Simulation summary

According to r²SCAN+rVV10, the band of the antisymmetric deformation of CH3 bonded to Si (4 modes per cell) at the reacting site after the step O-H* + SiMe3(NEt2) → O-SiMe2(NEt2)* + CH4 on α-cristobalite SiO2(101) with 4.9 single silanols per nm² (1.6 nm² cell) (remark: not checked against measurements; the product may have lower forms) has an IR intensity per cell with the field normal to the surface of 6.8 km/mol.
According to rev-vdW-DF2, the band of the N-C stretch of CH3 bonded to N (mixed with the N-C stretch of CH2 bonded to C and N; C-C stretch of CH3 bonded to C; the higher in wavenumber of 2 such; one mode per cell) at the reacting site after the step O-H* + Hf(NEtMe)4 → O-Hf(NEtMe)3* + HNEtMe on Si(100)-(2×1) with 0.5 ML OH and 0.5 ML H (one of each on every dimer, OH all on one side of the row) (A$_{cell}$ = 1.2 nm²) (remark: not checked against measurements; the product may have lower forms) has an IR intensity per cell with the field normal to the surface of 17 km/mol.